1. NaAs₃O₄I₂ in Amm2, No. 38, at 8 GPa: DFT-r2SCAN effective mass of electrons 0.34 m0
2. intermetallic TiMn₂Ga in Fm3̄m, No. 225: SevenNet-0 (machine-learned potential) G_VRH 58.16 GPa, VRH Young's modulus 156.5 GPa, C11 239.2 GPa, C12 133.8 GPa, C44 62.09 GPa, isotropic Poisson ratio (VRH) 0.346
3. Ti₂Pt₈Zn₃InGa₂ in I4/mmm, No. 139: DFT-r2SCAN density 14.49 g/cc, mean nearest-neighbor separation 2.731 Å, unit cell dimension a 5.657 Å, length of lattice vector c 15.09 Å, Pt-site bond length averaged over the 14 nearest neighbours 2.918 Å
4. Sc2CuIn3 in P3m1: DFT (LDA) formation energy per atom -0.4 eV/atom
5. GaBP2 in P3m1, -1.6% biaxial strain in the (11-20) plane: DFT-r2SCAN E(ε) − E(0) 7.546 meV atom⁻¹, average of the two in-plane principal stresses (tension taken as positive) -4.897 GPa
6. LiBaSr₃B₃N₆ in R3̄m, No. 166: DFT-HSE06 calculated lowest direct band-gap energy E_dir 4.352 eV
7. silver gold lead oxide (AgAuPbO₂) in C2/c, No. 15: DFT-PBEsol V/N 17 A^3/atom
8. scandium bismuth selenide (Sc₅BiSe₄) in Immm, No. 71, -0.5% (001) biaxial strain: DFT-PBEsol V/N 21 A^3/atom